Calculations on a Zn atom (bonded to 4 O; 3.35 Å from the defect) at an O vacancy holding one H (charge -1; as H on metal; the missing O was bonded to 2 Ga and 1 Zn; nearest metals Zn at 1.8 Å, Ga at 1.9 Å, Ga at 2.1 Å, Zn at 2.7 Å and Ga at 3.4 Å) in amorphous Ga-Zn oxide (Ga:Zn = 1:2) with HSE06 on r2SCAN geometries (remark: such values missed their lab check; a learned potential made the glass; metals trap two of the electrons, and in HSE06 such forms are almost never as stable as charge +1) yield a ⁶⁷Zn quadrupolar coupling constant C_Q of -15.9 MHz.